Computed values

hybrid DFT (HSE06) gives a (100)-oriented surface of Cu₂O₃Zn in No. 59 (5.9 Å film) a density of states within about 0.2 eV of the Fermi level of 0.389 states/eV per atom.